At the HSE06 hybrid DFT level, PbZn(BO₃)₂ (space group R3̄) shows an energy above competing phases of 40 meV/atom.
According to r2SCAN meta-GGA, Mg4HgIn (space group Amm2) has an energy above competing phases of 42 meV/atom and a states at Fermi level of 0.37 per eV per atom.
According to r2SCAN+rVV10, Ga₂Sb₂Te₅ (space group R3m) has an energy above competing phases of 15 meV/atom.
According to r2SCAN+rVV10, In₂Se₂S (space group Cc) has an energy above competing phases of 34 meV/atom.
At the r2SCAN meta-GGA level, BaMg₂Si₂ (space group I4/mmm) shows an energy above competing phases of -9 meV/atom and a states at Fermi level of 0.15 per eV per atom.
According to r2SCAN meta-GGA, Sc₂Ir₅P₂ (space group P4/mmm) has an energy above competing phases of -38 meV/atom and a states at Fermi level of 0.33 per eV per atom.
According to r2SCAN+rVV10, NaPaXe₂Br₆ (space group Fm3̄m) has an energy above competing phases of 26 meV/atom.
At the r2SCAN+rVV10 level, Na₂LiPS₄ (space group I4̄2m) shows an energy above competing phases of 16 meV/atom.
At the r2SCAN meta-GGA level, Li₂TlBi₃F₁₆ (space group P4̄) shows an energy above competing phases of 39 meV/atom.
According to r2SCAN meta-GGA, ThIrSn (space group P6̄2m) has an energy above competing phases of -132 meV/atom and a states at Fermi level of 0.22 per eV per atom.
At the r2SCAN+rVV10 level, LaPt (space group Fm3̄m) shows an energy above competing phases of 47 meV/atom, a cohesive energy of 6.37 eV/atom and a states at Fermi level of 0.51 per eV per atom.
At the r2SCAN meta-GGA level, ZrSn₂O₆ (space group Pnnm) shows an energy above competing phases of 27 meV/atom.
At the r2SCAN+rVV10 level, RbBiCl2F2 (space group Cmcm) shows an energy above competing phases of 30 meV/atom.
According to r2SCAN meta-GGA, YNiSi (space group P6̄m2) has an energy above competing phases of 27 meV/atom.
At the r2SCAN+rVV10 level, LiBe₂F₅ (space group P2₁) shows an energy above competing phases of 60 meV/atom.
According to r2SCAN+rVV10, Na₂PtP (space group Cmcm) has an energy above competing phases of 19 meV/atom and a states at Fermi level of 0.59 per eV per atom.
At the r2SCAN+rVV10 level, RbTl₂In₂Br₅ (space group P2) shows an energy above competing phases of 25 meV/atom.
At the r2SCAN meta-GGA level, PbSO4 (space group P3221) shows an energy above competing phases of 25 meV/atom.
According to r2SCAN meta-GGA, CaCu2CdZn2 (space group Cmmm) has an energy above competing phases of 33 meV/atom and a states at Fermi level of 0.42 per eV per atom.
At the r2SCAN+rVV10 level, TiCuGaSi (space group Pmmm) shows an energy above competing phases of 86 meV/atom and a states at Fermi level of 0.28 per eV per atom.
At the r2SCAN meta-GGA level, RbGaSi2O6 (space group C2221) shows an energy above competing phases of 15 meV/atom.
At the r2SCAN+rVV10 level, Ba₂TiSiO₆ (space group Cm) shows an energy above competing phases of 100 meV/atom.
According to r2SCAN meta-GGA, Pd₂AgH₂ (space group P3̄m1) has an energy above competing phases of 27 meV/atom.
According to r2SCAN meta-GGA, BaSrNb2O6 (space group P4/mmm) has an energy above competing phases of 2 meV/atom.
According to r2SCAN meta-GGA, LiZnNb₃O₉ (space group Cc) has an energy above competing phases of 35 meV/atom.
According to r2SCAN meta-GGA, LiIrSi₄ (space group I4/mcm) has an energy above competing phases of 69 meV/atom and a states at Fermi level of 0.06 per eV per atom.
At the r2SCAN+rVV10 level, YAl₂AsSe₆ (space group P1) shows an energy above competing phases of 40 meV/atom.
At the r2SCAN+rVV10 level, Sr3SnTe4 (space group Fmm2) shows an energy above competing phases of 21 meV/atom.
According to r2SCAN+rVV10, Cs₃BeIBr₄ (space group I4/mcm) has an energy above competing phases of 20 meV/atom.
According to r2SCAN+rVV10, RbNaP₂O₆ (space group P1) has an energy above competing phases of 33 meV/atom.
According to r2SCAN+rVV10, Na₂CdSe₂ (space group I4̄2d) has an energy above competing phases of 32 meV/atom.
At the r2SCAN+U level, LiFeO2 (space group Fd-3m) shows an energy above competing phases of 28 meV/atom.